wurtzite GaN in P63mc, Al on Ga's site next to F on N's site, charge +1, spin 1/2, about Cs symmetry, nucleus: Ga with 4 N at 1.94 to 1.95 Å, 3.13 Å from the atom with the most spin, mean of 2 alike by DD-PBE0 on HSE06 geometries (remark: this charge is never the stable one; the sign means little, as η is near 1) => nuclear quadrupole coupling constant (NQCC) of gallium-69 -3.61 MHz